Sc<sub>4</sub>SSe<sub>3</sub>Te<sub>2</sub> (R3m) was studied in r2SCAN+rVV10, where its calculated band gap equals 0.81 eV.